Simulation summary

Q: What does DFT (r2SCAN) give for ZnPtSbO6 [P-31c]?
A: The per-atom electron population of the occupied Sb(5p) states is 1.0, the mean energy of the filled antimony 5p states measured from the Fermi level is -5.23 eV, the per-atom electron population of the occupied O(2p) states is 5.0 and the mean energy of the filled oxygen 2p states measured from the Fermi level is -3.34 eV.

Q: What does DFT (r2SCAN) give for Ag2CuRhF6 [P21/c]?
A: The elastic stiffness constant C11 is 113 GPa, the elastic stiffness constant C12 is 85.6 GPa, the elastic stiffness constant C13 is 89.5 GPa, the elastic stiffness constant C22 is 97.6 GPa, the elastic stiffness constant C23 is 78.1 GPa and the elastic stiffness constant C33 is 110 GPa.